First-principles data

Zr2Pd3AlCl2 [I-4m2], on the lattice of Ti2Pd3AlCl2
functional: PBE+D3(BJ)
average nearest-neighbor distance: 2.536 Å
average nearest-neighbor distance at the 6-coordinate Zr site: 2.655 Å

Fe2CrO4 [C2/c], on the lattice of Mn2CrO4
functional: r²SCAN
average nearest-neighbor distance: 1.977 Å
average nearest-neighbor distance at the 4-coordinate Fe site: 2.006 Å

Pt2LiIn [P4/mmm], on the lattice of Pt2CuIn
functional: GGA-PBEsol
average nearest-neighbor distance: 2.754 Å
average nearest-neighbor distance at the 12-coordinate Li site: 2.781 Å

ordered Sn0.5Ge0.5O, two-dimensional crystal, uniaxial Δa/a0 = +2.4% at fixed transverse dimensions, with a the shortest lattice vector
functional: GGA-PBE
average nearest-neighbor distance: 1.997 Å
thickness excluding van der Waals radii: 2.548 Å
longest Ge bond length in the first coordination shell: 1.981 Å